Simulation summary

TaCoAl₂ (P4/mmm, no. 123)
functional: r2SCAN meta-GGA
Fermi-level DOS projected onto Ta 5d orbitals (per eV per Ta atom): 0.81
Fermi-level DOS projected onto Co 3d orbitals (per eV per Co atom): 0.52
Fermi-level DOS projected onto Al 3p orbitals (per eV per Al atom): 0.13

CrV(P₂O₇)₂ (P1, no. 1)
functional: HSE06 hybrid DFT
calculated electronic band gap: 1.55 eV

CsAgAlF₆ (Pnma, no. 62)
functional: r2SCAN meta-GGA
density of states effective mass for electrons: 6.8 mₑ
Nc at room temperature: 4.4e+20 cm⁻³
ΔE to next CB (same spin): 0.00 eV
hole effective mass mh*: 18 mₑ
mh* (DOS): 13 mₑ
NV (300 K): 1.1e+21 cm⁻³

Sr3ScV2O9 (P-3m1)
functional: r2SCAN+U
incompressibility K: 174 GPa

ordered SnTe₀.₅Se₀.₅ (Pmc2₁, no. 26)
functional: r2SCAN with spin–orbit coupling
valence-band spin splitting: 47 meV
valence-band spin-splitting constant: 0.44 eV Å
conduction-electron spin splitting: 120 meV

Bi5Nb3O15 (Pnc2)
functional: r2SCAN+rVV10
density: 8.03 g cm⁻³

Cu₂ZnTiS₄ (I4̄2m, no. 121)
functional: r2SCAN meta-GGA
absolute value of the nuclear quadrupole coupling constant of zinc: 3.20 MHz
highest nuclear quadrupole resonance frequency of zinc: 0.960 MHz
main component Vzz of the EFG tensor at Ti: 1.13 ×10²¹ V/m²
Ti quadrupolar asymmetry parameter ηQ: 0.00
absolute value of the nuclear quadrupole coupling constant of titanium: 6.74 MHz
highest nuclear quadrupole resonance frequency of titanium: 1.44 MHz

Li₃Pu₃TaS₈ (R3̄m, no. 166)
functional: r2SCAN meta-GGA
ρλ along the worst axis: 382 ×10⁻¹⁶ Ω m²
transport spin polarization: 100 %

Mg₃In₃Sn (P6₃/m, no. 176)
functional: r2SCAN meta-GGA
main component Vzz of the EFG tensor at Mg: -0.24 ×10²¹ V/m²
Mg quadrupolar asymmetry parameter ηQ: 0.84
absolute value of the nuclear quadrupole coupling constant of magnesium: 1.17 MHz
highest nuclear quadrupole resonance frequency of magnesium: 0.318 MHz
main component Vzz of the EFG tensor at In: -6.97 ×10²¹ V/m²
In quadrupolar asymmetry parameter ηQ: 0.15

Cd₃Mn₂Te₅ (I4̄m2, no. 119)
functional: r2SCAN with spin–orbit coupling
anisotropy constant K: -0.041 MJ/m³
magnetic anisotropy energy (MAE): -0.042 meV per magnetic atom

La₂Rh₄GaSi₃ (P4̄m2, no. 115)
functional: r2SCAN meta-GGA
Fermi-level DOS projected onto La 5d orbitals (per eV per La atom): 0.80
Fermi-level DOS projected onto La 4f orbitals (per eV per La atom): 0.090
Fermi-level DOS projected onto Rh 4d orbitals (per eV per Rh atom): 0.46
Fermi-level DOS projected onto Ga 4s orbitals (per eV per Ga atom): 0.044
Fermi-level DOS projected onto Ga 4p orbitals (per eV per Ga atom): 0.58
Fermi-level DOS projected onto Si 3p orbitals (per eV per Si atom): 0.46

Sr₂OIBr (C2/m, no. 12)
functional: HSE06 hybrid DFT
calculated electronic band gap: 4.81 eV